Computed values

* IrMnSrO6 (space group #149): r2SCAN+U net magnetization 0.00 μB/atom